With r2SCAN, we obtain for As$_{2}$CuLaMg [P3m1, No. 156] an electron effective mass of 0.50 m_0.